Relaxed structures from a DFT study of Al on Cd's site at the perfect screw dislocation in CdTe (F-43m)

They can include metastable forms and reference structures, such as a clean host or a free molecule. Learned potentials proposed many of the starting structures, and made any amorphous part.

The defect in the dipole's cell (AlCd287Te288, charge -1), relaxed in r2SCAN:
576
Lattice="24.4714 -22.6404 2.3182 23.7863 22.6404 -2.3204 0 0 18.5481" pbc="T T T"
Cd 33.035 11.843 -0.909
Cd 30.359 8.045 -0.784
Cd 16.936 11.741 -0.837
Te 16.932 14.576 -0.775
Te 27.679 7.109 -0.658
Cd 22.297 7.983 -0.654
Te 22.306 10.82 -0.661
Te 30.36 10.884 -0.723
Cd 24.975 11.787 -0.627
Te 24.967 14.621 -0.48
Cd 19.601 15.518 -0.535
Cd 27.638 15.586 -0.528
Te 19.539 18.343 -0.226
Te 27.578 18.417 -0.243
Cd 22.199 19.321 -0.166
Te 2.278 -0.474 0.225
Cd 30.574 -3.255 0.331
Cd 45.149 0.421 0.321
Cd 4.936 0.506 0.278
Te 42.484 -0.561 0.449
Cd 14.459 -3.304 0.485
Te 10.304 -0.439 0.504
Te 4.898 3.335 0.547
Te 36.028 -4.072 0.635
Cd 7.563 4.291 0.748
Cd 39.763 4.193 0.775
Te 7.565 7.127 0.804
Cd 36.032 -6.925 0.927
Cd 37.104 0.451 0.881
Te 37.058 3.265 1.012
Te 39.727 7.029 0.97
Cd 10.249 8.034 1.082
Cd 12.911 11.837 1.138
Cd 34.383 8.033 1.232
Te 12.943 3.251 1.29
Te 15.604 7.032 1.344
Cd 11.92 -6.963 1.4
Cd 12.924 0.413 1.406
Te 34.371 10.868 1.386
Cd 15.624 4.189 1.533
Te 31.706 7.097 1.531
Cd 18.281 7.964 1.549
Te 18.283 10.801 1.492
Te 9.249 -7.958 1.604
Cd 31.687 4.268 1.551
Cd 29.003 11.821 1.605
Te 11.935 -4.129 1.72
Te 20.988 3.256 1.735
Te 23.651 7.062 1.672
Cd 26.318 8.031 1.66
Te 26.328 10.865 1.687
Cd 20.956 11.749 1.656
Cd 38.594 -3.322 1.824
Te 29.021 3.357 1.766
Cd 23.651 4.229 1.796
Te 20.948 14.583 1.78
Te 28.996 14.657 1.773
Cd 23.615 15.552 1.85
Te 18.362 -0.56 1.862
Cd 6.455 -3.239 1.973
Te 34.335 -0.377 1.983
Cd 21.02 0.423 1.988
Cd 29.095 0.542 1.989
Te 26.453 -0.462 2.103
Te 23.553 18.379 2.134
Cd 26.217 19.353 2.099
Te 23.905 -4.255 2.502
Cd 18.53 -3.345 2.529
Cd 26.564 -3.28 2.533
Te 46.512 -0.51 2.614
Te 6.284 -0.448 2.579
Cd 0.919 0.464 2.564
Te 31.944 -4.2 2.691
Cd 24.001 -18.417 2.83
Cd 23.957 -7.085 2.788
Te 15.877 -4.296 2.81
Cd 41.084 0.363 2.809
Cd 8.932 0.531 2.827
Te 21.332 -19.386 2.895
Te 26.666 -11.775 2.949
Te 21.292 -8.054 2.858
Te 29.328 -7.976 2.864
Cd 34.576 -3.172 2.863
Te 23.993 -15.581 2.961
Cd 26.663 -14.615 2.972
Cd 21.296 -10.889 2.981
Cd 29.337 -10.817 3.033
Cd 32.007 -7.047 3.014
Cd 18.623 -14.676 3.085
Te 18.624 -11.839 3.145
Cd 15.923 -7.116 3.106
Te 38.421 -0.655 3.076
Te 41.084 3.211 3.066
Te 8.919 3.357 3.077
Te 34.712 -11.762 3.253
Te 37.378 -7.956 3.279
Cd 38.376 7.984 3.312
Cd 35.732 4.184 3.385
Te 11.59 7.064 3.424
Cd 13.258 -10.814 3.499
Te 35.694 7.023 3.529
Te 14.253 10.848 3.481
Cd 11.593 4.219 3.575
Cd 14.265 8.005 3.638
Te 13.255 -7.976 3.675
Cd 33.035 11.842 3.727
Te 14.314 -0.652 3.849
Cd 30.344 8.056 3.849
Cd 16.935 11.743 3.799
Cd 40.053 -7.118 3.853
Cd 7.886 -7.027 3.949
Te 16.958 3.213 3.88
Te 33.029 3.208 3.897
Te 19.626 7.02 3.882
Te 30.356 10.889 3.912
Te 16.931 14.579 3.86
Cd 19.625 4.18 4.036
Te 27.67 7.11 3.981
Cd 22.295 7.983 3.986
Te 22.304 10.82 3.977
Cd 24.973 11.787 4.012
Te 39.999 -4.292 4.144
Cd 16.958 0.364 4.133
Al 33.054 0.552 4.119
Te 25.005 3.301 4.129
Cd 27.658 4.283 4.082
Cd 19.602 15.52 4.101
Cd 27.637 15.586 4.11
Cd 10.468 -3.178 4.164
Te 24.966 14.622 4.158
Te 7.821 -4.189 4.254
Te 22.398 -0.508 4.336
Te 30.556 -0.363 4.336
Cd 42.661 -3.343 4.423
Cd 25.052 0.474 4.381
Te 19.541 18.345 4.408
Te 27.577 18.417 4.393
Cd 22.201 19.321 4.47
Cd 22.541 -3.319 4.799
Te 19.886 -4.297 4.861
Te 27.956 -4.176 4.879
Te 2.277 -0.474 4.861
Cd 4.935 0.506 4.914
Cd 30.627 -3.217 4.966
Cd 45.133 0.419 4.958
Te 25.353 -19.345 5.137
Te 25.322 -8 5.115
Cd 14.458 -3.305 5.121
Te 42.464 -0.56 5.089
Te 10.304 -0.44 5.142
Cd 19.972 -18.459 5.23
Cd 28.02 -18.374 5.186
Cd 19.937 -7.123 5.172
Cd 27.989 -7.021 5.162
Te 4.897 3.334 5.183
Te 28.016 -15.537 5.292
Cd 22.642 -14.654 5.284
Te 22.65 -11.814 5.296
Cd 25.32 -10.841 5.261
Te 36.064 -4.107 5.272
Te 19.969 -15.619 5.388
Cd 30.688 -14.579 5.429
Te 30.696 -11.738 5.364
Te 17.272 -8.071 5.415
Te 33.38 -7.95 5.359
Cd 39.769 4.201 5.412
Cd 7.562 4.288 5.385
Te 7.564 7.124 5.441
Cd 17.268 -10.906 5.473
Cd 37.036 0.426 5.478
Cd 33.377 -10.799 5.55
Cd 36.055 -6.962 5.563
Te 39.731 7.036 5.606
Te 37.082 3.257 5.668
Cd 10.248 8.027 5.718
Te 14.586 -11.814 5.788
Cd 12.916 11.818 5.775
Te 12.943 3.25 5.927
Cd 34.379 8.025 5.876
Cd 11.919 -6.964 6.036
Cd 12.925 0.412 6.043
Te 15.603 7.031 5.98
Te 34.368 10.863 6.02
Te 31.703 7.079 6.137
Te 18.282 10.801 6.128
Te 9.248 -7.959 6.241
Te 34.34 -0.403 6.221
Cd 15.624 4.188 6.171
Cd 31.678 4.25 6.245
Cd 18.281 7.963 6.187
Cd 29.001 11.822 6.244
Te 23.649 7.061 6.312
Cd 26.316 8.031 6.306
Te 26.326 10.865 6.326
Cd 20.955 11.75 6.294
Te 11.934 -4.13 6.357
Te 20.988 3.255 6.373
Te 29.01 3.334 6.402
Cd 23.65 4.228 6.441
Te 20.947 14.584 6.416
Te 28.995 14.657 6.411
Cd 38.621 -3.289 6.475
Te 18.362 -0.56 6.498
Cd 23.614 15.552 6.487
Cd 6.454 -3.239 6.609
Cd 21.021 0.422 6.627
Te 26.438 -0.471 6.705
Cd 29.085 0.522 6.68
Cd 26.216 19.354 6.736
Te 23.552 18.379 6.77
Te 23.901 -4.257 7.134
Cd 18.529 -3.345 7.164
Cd 26.558 -3.284 7.174
Te 46.509 -0.51 7.246
Te 6.284 -0.448 7.216
Cd 0.917 0.464 7.199
Cd 23.955 -7.088 7.422
Te 15.876 -4.297 7.446
Te 31.923 -4.182 7.352
Cd 41.041 0.364 7.446
Te 21.327 -19.387 7.531
Cd 23.997 -18.419 7.465
Te 21.29 -8.054 7.493
Te 29.33 -7.974 7.5
Cd 34.601 -3.369 7.52
Cd 8.932 0.53 7.464
Te 23.991 -15.582 7.596
Cd 26.661 -14.615 7.607
Te 26.666 -11.775 7.585
Cd 21.297 -10.889 7.615
Cd 32.006 -7.042 7.65
Cd 18.626 -14.673 7.719
Cd 29.337 -10.816 7.667
Cd 15.922 -7.118 7.74
Te 38.372 -0.639 7.706
Te 41.081 3.211 7.705
Te 8.918 3.355 7.715
Te 18.624 -11.837 7.78
Te 34.713 -11.769 7.889
Te 37.385 -7.977 7.922
Cd 35.738 4.232 8.022
Cd 38.4 8.01 7.952
Cd 13.255 -10.818 8.133
Te 11.589 7.061 8.061
Te 14.253 10.842 8.123
Cd 11.593 4.217 8.213
Te 35.721 7.067 8.17
Te 13.254 -7.979 8.31
Cd 14.266 8 8.277
Cd 16.935 11.74 8.436
Cd 33.034 11.84 8.362
Cd 40.053 -7.116 8.489
Te 14.314 -0.652 8.486
Te 16.958 3.214 8.518
Te 33.071 3.331 8.52
Te 19.626 7.02 8.52
Cd 30.358 8.04 8.471
Te 30.359 10.878 8.541
Te 16.933 14.576 8.495
Cd 7.885 -7.028 8.585
Te 27.679 7.1 8.614
Cd 22.295 7.983 8.626
Te 22.303 10.82 8.615
Cd 33.061 0.504 8.685
Cd 19.626 4.18 8.674
Cd 27.667 4.27 8.732
Cd 24.972 11.788 8.651
Cd 19.602 15.521 8.738
Cd 27.636 15.587 8.748
Te 40.01 -4.289 8.785
Cd 10.467 -3.179 8.802
Cd 16.959 0.364 8.77
Te 25.01 3.294 8.767
Te 24.965 14.622 8.796
Te 7.82 -4.19 8.891
Te 22.405 -0.508 8.969
Te 30.417 -0.459 8.996
Cd 25.069 0.465 9.012
Te 19.543 18.346 9.048
Te 27.577 18.417 9.031
Cd 42.671 -3.342 9.061
Cd 22.203 19.322 9.108
Cd 22.542 -3.317 9.434
Te 19.886 -4.294 9.497
Te 27.908 -4.227 9.519
Te 2.275 -0.474 9.496
Cd 45.131 0.42 9.589
Cd 4.934 0.505 9.551
Cd 30.561 -3.247 9.651
Te 42.462 -0.556 9.71
Te 25.351 -19.345 9.773
Cd 28.017 -18.376 9.822
Te 25.302 -8.022 9.752
Cd 19.941 -7.119 9.808
Cd 27.969 -7.061 9.805
Cd 14.458 -3.305 9.757
Te 10.305 -0.44 9.779
Te 4.895 3.333 9.819
Cd 19.969 -18.464 9.869
Te 28.013 -15.539 9.928
Cd 22.637 -14.662 9.921
Te 22.642 -11.823 9.932
Cd 25.311 -10.859 9.898
Te 36.081 -4.163 9.922
Te 19.965 -15.624 10.024
Te 30.69 -11.743 9.999
Te 33.372 -7.963 9.993
Cd 7.561 4.287 10.022
Cd 30.685 -14.583 10.065
Cd 17.278 -10.895 10.11
Te 17.275 -8.062 10.051
Cd 39.761 4.195 10.053
Te 7.561 7.123 10.077
Cd 33.372 -10.81 10.184
Cd 36.052 -7.008 10.213
Cd 37.039 0.416 10.184
Te 39.735 7.033 10.245
Te 37.078 3.252 10.302
Te 14.596 -11.793 10.426
Cd 10.246 8.025 10.355
Cd 12.915 11.81 10.419
Cd 34.38 8.038 10.513
Te 12.944 3.25 10.565
Te 15.602 7.031 10.622
Cd 11.919 -6.966 10.671
Cd 12.926 0.411 10.681
Te 34.371 10.876 10.658
Cd 15.624 4.188 10.81
Cd 31.702 4.277 10.849
Te 31.701 7.11 10.784
Cd 18.281 7.962 10.825
Te 18.282 10.8 10.766
Te 9.248 -7.96 10.876
Te 23.655 7.058 10.946
Cd 26.324 8.026 10.937
Cd 20.954 11.75 10.932
Cd 29.005 11.817 10.873
Te 11.935 -4.131 10.993
Te 34.416 -0.464 11.026
Te 20.99 3.255 11.01
Te 29.034 3.331 11.04
Te 26.33 10.862 10.96
Te 28.997 14.654 11.045
Cd 38.63 -3.293 11.118
Te 18.365 -0.558 11.134
Cd 23.655 4.222 11.078
Te 20.946 14.584 11.055
Cd 23.613 15.553 11.125
Cd 6.454 -3.239 11.247
Cd 21.026 0.421 11.26
Cd 29.067 0.507 11.306
Te 26.413 -0.475 11.359
Te 23.552 18.38 11.409
Cd 26.217 19.353 11.375
Te 23.889 -4.263 11.773
Cd 18.53 -3.344 11.8
Cd 26.546 -3.287 11.812
Cd 0.917 0.464 11.834
Te 46.509 -0.509 11.878
Te 6.283 -0.447 11.852
Te 31.947 -4.198 11.981
Cd 23.998 -18.421 12.103
Te 21.286 -8.057 12.13
Te 29.33 -7.984 12.139
Cd 23.95 -7.092 12.06
Te 15.877 -4.294 12.083
Cd 34.591 -3.186 12.087
Cd 41.086 0.367 12.087
Cd 8.932 0.531 12.101
Te 21.328 -19.387 12.168
Te 23.991 -15.584 12.233
Cd 26.661 -14.62 12.245
Te 26.664 -11.781 12.223
Cd 21.296 -10.892 12.253
Cd 29.336 -10.823 12.306
Cd 32.008 -7.043 12.287
Te 41.09 3.214 12.343
Cd 18.628 -14.675 12.358
Te 18.624 -11.839 12.418
Cd 15.924 -7.114 12.378
Te 38.434 -0.648 12.371
Te 8.918 3.356 12.352
Te 34.71 -11.772 12.526
Te 37.387 -7.988 12.573
Cd 35.729 4.231 12.647
Cd 38.399 8.011 12.586
Te 11.588 7.062 12.699
Cd 13.258 -10.81 12.773
Cd 11.592 4.218 12.85
Te 35.722 7.068 12.804
Te 14.25 10.847 12.77
Te 13.255 -7.972 12.948
Cd 14.264 8.004 12.918
Cd 33.035 11.848 12.999
Cd 40.058 -7.126 13.126
Te 14.317 -0.65 13.124
Cd 30.352 8.058 13.114
Cd 16.935 11.736 13.076
Te 16.932 14.572 13.137
Cd 7.886 -7.027 13.221
Te 16.96 3.213 13.155
Te 33.062 3.341 13.152
Te 19.629 7.019 13.156
Te 30.358 10.893 13.182
Cd 19.628 4.179 13.311
Te 27.68 7.101 13.252
Cd 22.3 7.981 13.26
Te 22.306 10.819 13.25
Cd 24.976 11.787 13.284
Te 40.014 -4.303 13.428
Cd 10.468 -3.178 13.438
Cd 16.964 0.364 13.409
Cd 33.076 0.514 13.377
Te 25.017 3.296 13.405
Cd 27.679 4.268 13.355
Te 24.967 14.621 13.431
Cd 19.6 15.518 13.378
Cd 27.639 15.583 13.383
Te 7.821 -4.189 13.527
Te 22.395 -0.509 13.612
Te 30.424 -0.456 13.632
Cd 42.669 -3.346 13.703
Cd 25.053 0.467 13.659
Te 19.542 18.343 13.689
Te 27.578 18.415 13.668
Cd 22.202 19.321 13.747
Te 19.882 -4.295 14.135
Cd 22.537 -3.319 14.074
Te 2.276 -0.474 14.132
Te 27.911 -4.226 14.15
Cd 45.147 0.421 14.231
Cd 4.935 0.506 14.188
Cd 30.571 -3.247 14.256
Te 25.352 -19.346 14.411
Te 25.302 -8.022 14.389
Cd 19.939 -7.12 14.446
Cd 27.969 -7.058 14.438
Cd 14.461 -3.302 14.396
Te 42.483 -0.56 14.358
Te 10.305 -0.439 14.415
Cd 19.975 -18.459 14.507
Cd 28.018 -18.376 14.46
Cd 25.312 -10.859 14.535
Te 36.06 -4.132 14.518
Te 4.897 3.334 14.457
Te 28.013 -15.54 14.566
Cd 22.641 -14.66 14.559
Te 22.643 -11.822 14.57
Te 30.692 -11.745 14.638
Te 33.374 -7.963 14.629
Te 19.97 -15.62 14.663
Cd 30.686 -14.584 14.703
Cd 17.278 -10.895 14.747
Te 17.274 -8.062 14.689
Cd 39.763 4.195 14.686
Cd 7.562 4.29 14.66
Te 7.563 7.126 14.716
Cd 33.373 -10.808 14.821
Cd 36.043 -6.971 14.839
Cd 37.053 0.414 14.814
Te 37.079 3.251 14.928
Te 39.736 7.033 14.879
Cd 10.248 8.03 14.993
Te 14.597 -11.792 15.064
Cd 34.379 8.043 15.141
Cd 12.909 11.838 15.057
Te 12.943 3.251 15.202
Cd 11.921 -6.961 15.31
Cd 12.925 0.413 15.317
Te 15.604 7.031 15.258
Te 34.372 10.88 15.295
Cd 15.624 4.188 15.446
Te 31.7 7.119 15.424
Te 18.284 10.799 15.405
Te 9.249 -7.954 15.514
Cd 31.696 4.288 15.469
Cd 18.282 7.962 15.461
Cd 29.007 11.818 15.519
Te 11.937 -4.127 15.631
Te 20.993 3.255 15.648
Te 23.657 7.059 15.584
Cd 26.325 8.03 15.57
Te 26.33 10.864 15.597
Cd 20.957 11.748 15.566
Cd 38.59 -3.313 15.741
Te 34.43 -0.434 15.744
Te 29.034 3.332 15.676
Cd 23.659 4.223 15.712
Te 20.948 14.583 15.691
Te 28.997 14.655 15.685
Te 18.367 -0.558 15.776
Cd 23.615 15.552 15.761
Cd 6.455 -3.239 15.883
Cd 21.028 0.422 15.907
Cd 29.07 0.506 15.926
Te 26.416 -0.473 16
Te 23.553 18.379 16.047
Cd 26.218 19.353 16.011
Te 23.892 -4.262 16.41
Cd 18.532 -3.343 16.441
Cd 26.55 -3.287 16.441
Te 46.517 -0.509 16.521
Te 6.283 -0.448 16.489
Cd 0.923 0.465 16.474
Te 31.946 -4.198 16.605
Cd 24.001 -18.419 16.741
Cd 23.951 -7.091 16.696
Te 15.879 -4.293 16.722
Cd 34.587 -3.176 16.701
Cd 41.092 0.366 16.723
Cd 8.932 0.531 16.737
Te 21.331 -19.386 16.807
Te 21.287 -8.056 16.768
Te 29.33 -7.983 16.773
Te 23.992 -15.582 16.872
Cd 26.663 -14.618 16.883
Te 26.665 -11.779 16.86
Cd 21.297 -10.891 16.89
Cd 29.337 -10.822 16.943
Cd 32.006 -7.039 16.919
Cd 18.629 -14.674 16.994
Cd 15.925 -7.113 17.017
Te 38.437 -0.652 17.008
Te 41.087 3.213 16.979
Te 8.918 3.357 16.989
Te 18.624 -11.838 17.055
Te 34.711 -11.766 17.164
Te 37.373 -7.956 17.21
Cd 38.403 8.013 17.219
Cd 35.732 4.244 17.26
Te 11.589 7.065 17.336
Cd 13.26 -10.808 17.409
Te 35.722 7.075 17.436
Te 14.251 10.852 17.398
Cd 11.592 4.22 17.487
Te 13.257 -7.97 17.586
Cd 14.264 8.008 17.551
Cd 40.053 -7.124 17.764
Te 14.314 -0.651 17.76
Te 16.959 3.213 17.791
Te 33.062 3.362 17.787
Te 19.628 7.02 17.793
Cd 7.886 -7.027 17.86
Cd 19.627 4.18 17.945
Cd 16.958 0.364 18.044
Te 25.017 3.297 18.044
Cd 27.672 4.28 17.977
Te 40 -4.3 18.053
Cd 10.468 -3.178 18.075
Cd 33.062 0.549 18.054
Te 7.821 -4.189 18.165
Cd 42.659 -3.347 18.338
Te 22.411 -0.505 18.255
Te 30.428 -0.46 18.263
Cd 25.074 0.467 18.307
Cd 22.545 -3.316 18.713
Te 19.889 -4.293 18.774
Te 27.913 -4.224 18.785
Te 25.355 -19.344 19.049
Te 25.303 -8.02 19.026
Cd 19.974 -18.459 19.144
Cd 28.021 -18.373 19.098
Cd 19.943 -7.118 19.084
Cd 27.97 -7.057 19.071
Te 28.016 -15.536 19.204
Cd 22.639 -14.659 19.197
Te 22.643 -11.821 19.208
Cd 25.312 -10.857 19.172
Te 19.967 -15.62 19.301
Cd 30.688 -14.577 19.341
Te 30.694 -11.737 19.277
Te 17.277 -8.061 19.327
Te 33.374 -7.951 19.266
Cd 17.281 -10.894 19.384
Cd 33.376 -10.798 19.458
Te 14.598 -11.791 19.7
